DFT results

According to r2SCAN+rVV10, VMg3S4 (P-3m1) (remark: the magnetic order is undecided) has a net moment of 0.12 μB per atom.
At the r2SCAN, with faces that a learned potential relaxed and DFT didn't level, Ti3Mo2Si3C (P63/mcm) (face: (0 0 1)) shows a formation energy of a 5 nm particle, from slabs that a learned potential relaxed and DFT didn't of -0.477 eV per atom.
According to r²SCAN, Nb2Ta3C5 (I4/mmm) has a volume of 11.2 Å³ per atom.
At the r2SCAN+rVV10 level, PdBa2 (P-3m1) shows an energy of formation of -0.41 eV per atom.
According to GGA-PBEsol, WTa2C3 (P6_3mc) has a shear modulus of 242 GPa and a Young's modulus of 594 GPa.
At the HSE06+D3 level, Ag2CuPSe4 (P1) (no spin) shows a calculated least direct gap of 1.73 eV and a density of 6.01 g/cm³.
According to r²SCAN, Ga4Zn6OsNi13 (P1) has a volume of 11.7 Å³ per atom.
According to r2SCAN+rVV10, TiNa2As2 (Ibam) has a shear modulus of 11 GPa and a Young's modulus of 29 GPa.
According to r2SCAN+rVV10, Mg3CH3Br5 (P31m) has a volume of 19.1 Å³ per atom.
At the r²SCAN level, BaGe4O9 (barium tetragermanate) (P321) shows an electronic permittivity by r2SCAN of 3.24.
According to r²SCAN, a (10-1)-oriented surface of Ta7N9 (C2/m) has a surface energy of 1.44 J/m².
According to r2SCAN+U, La15Ni9O32 (P1) has a net moment of 0.09 μB per atom.
At the r²SCAN level, Mn3YO5 (P6_3/mmc) shows a calculated least direct gap of 0.57 eV.
According to r²SCAN, SnTh2O5 (P4/nmm) has an elongation of the equilibrium shape of 1, a flatness of the equilibrium shape of 8.45, a share of the equilibrium shape on its main form of face of 80 %, a mean surface energy of the equilibrium shape of 0.30 J/m² and a sphericity of the equilibrium shape of 0.48.
According to HSE, anatase (titania) has a calculated band gap of 3.71 eV. In experiments on TiO2 (I41/amd), the band gap is 3.2 eV (anatase).
At the r²SCAN level, K3Ba70(BO3)24P23 (P-3) shows a density of 4.53 g/cm³, an energy above competing phases of 24 meV/atom and a cohesive energy of 5.46 eV/atom.